## the reaction Hf(MeCp)N* → Hf(MeCp)* + N* on Hf/N-terminated HfN(100)
rev-vdW-DF2 results
remark: the saddle has no imaginary mode on a rigid slab
Hf-N separation at the saddle point for the dissociating bond: 3.13 Å
net Bader charge of the adsorbate at the transition state: -0.92 e
ΔZPE‡ (forward): 0.00 eV

## α-quartz SiO2(0001) surface bearing 9.7 geminal silanols per nm², with 6.3 OH per nm² then replaced by Cl, 1.44 nm² supercell
RPBE//r2SCAN+rVV10 results
remark: a rebuilt layer, which a real surface needn't reach
vacuum-level shift ΔE_vac from the unmodified surface, with the slab-interior potential as reference: 0.36 eV

## a Ga dangling bond (backed by three N) with added Br near the interface of SiO2 on the polar faces of GaN, 0.7 Å into the GaN from interface 1, the Ga face, (0001), of GaN against SiO2
HSE06 results
remark: one site in one model; the site was built around H, so may be tight; a lower structure may be missing; the passivant doesn't stay bonded at the defect; the defect moves or rebonds away from this site; not checked against measurements
energy released on binding a free Br atom, with the defect in charge state 0 both before and after: 2.98 eV
energy released on binding a free Br atom, with the defect in charge state -1 both before and after: 3.14 eV
E_bind(Br) (isolated-atom reference, exothermic positive, EF at midgap of GaN): 1.59 eV
Br binding energy Eb (free-atom reference, positive if bound, EF at the GaN CBM): 2.98 eV

## reactant complex of the gas-phase protolysis NiCp2 + CH3SH → Ni(CH3S)Cp + CpH, multiplicity = 3
ωB97X-D3(BJ) results
H-C internuclear distance for the bond formed in going from reactants to products: 2.83 Å
Mayer bond index of the H-C bond that the reaction creates: 0.00

## hydroxylated bixbyite In2O3(111) surface with 3.4 bridging OH groups per nm², surface In atom (bonded to 5 O, and to N of the adsorbate; 1.3 Å below the adsorbate-free surface's top heavy atom; one of 2 alike) beside the adsorbed product of the step OH* + NH3 → NH2* + H2O, adsorption density 0.56 nm⁻²
r2SCAN ΔSCF on r2SCAN+rVV10 geometries results
remark: its calibration, in a metal, may not carry over; the product may have lower forms
EB(In 3d5/2) (adsorbate-free surface E_vac = 0, calibrated to one experimental line): 448.38 eV

## cubic CdS (F-43m), Bi_Cd defect
HSE06 results
remark: a further charge may be stable
highest stable defect charge state: 1 e
lowest stable defect charge state: 0.00 e

## bare Ir(111), surface Ir atom (bonded to 9 Ir, and to N of the adsorbate; 0.2 Å above the adsorbate-free surface's top heavy atom; one of 2 alike) beside intact adsorbed HfCp(NMe2)3, coverage 0.98 per nm²
r2SCAN+rVV10 results
remark: partly dissociated, with a bond stretched by over 18%
lower end of the Ir–Ir bond-length range: 2.69 Å
longest Ir–Ir bond length: 2.82 Å
length of the Ir-N bond to the adsorbed species: 2.15 Å

## monoclinic HfO2 (P2_1/c), W_Hf–Lu_Hf pair, charge -1, spin 1, about C1 symmetry, nucleus: W with 7 O at 1.99 to 2.19 Å, part of the defect and with the most spin
HSE06 results
remark: transition-metal guests' couplings missed their lab check; the orbital term is left out, and may be large; the isotropic part lacks core polarization; in a test radical the isotropic part was over 25% off the all-electron value
b(¹⁸³W) (hyperfine tensor with A∥ = a + 2b): 10.0 MHz

## third intermediate in breaking the Si-N bond of the silicon nitride model cluster Si(NH2)3-NH2 with OH⁻ ions in water, 1 further explicit water, etchant at 1 mol/L, associative path; at this point: adduct
B3LYP-D4/C-PCM results
Si–N distance to the leaving group: 2.307 Å
new-bond length d(Si–O): 1.696 Å
entering group–reaction centre–leaving group bond angle: 177 degrees

## a-GaZnO (Ga:Zn = 1:5), Zn atom (bonded to 4 O; 3.40 Å from the defect) at interstitial H (charge -1; as a hydroxyl; nearest metals Zn at 2.5 Å, Zn at 2.5 Å, Zn at 3.3 Å, Zn at 3.4 Å and Zn at 3.6 Å)
LAK on r2SCAN geometries results
remark: such values missed their lab check; a learned potential made the glass; it may ionize in a larger cell; metals trap two of the electrons, and in HSE06 such forms are almost never as stable as charge +1
zinc-67 quadrupolar coupling C_Q: 27.1 MHz

## amorphous Ga-Zn oxide (Ga:Zn = 1:2), Zn atom (bonded to 4 O at 1.92 to 2.02 Å), defect-free, quenched sample 6
r2SCAN results
remark: such values missed their lab check; a learned potential made the glass
zinc-67 quadrupolar coupling C_Q: 17.4 MHz
electric-field-gradient (EFG) asymmetry η: 0.76

## hydrogen interstitial defect in amorphous In-Si-Zn oxide of metal composition In:Si:Zn = 3:1:2, EF at CBM, ½H2 as reference state, 145-atom structure no. 2
HSE06 (relaxed in HSE06) results
remark: a learned potential made the glass; not checked against measurements; includes a lasting rearrangement of the glass
formation energy of the charge -1 defect at its most stable site as an OH group with two electrons trapped alongside: 0.04 eV